## Cd4Bi2O (No. 139)
LDA results
formation energy per atom: -0.17 eV per atom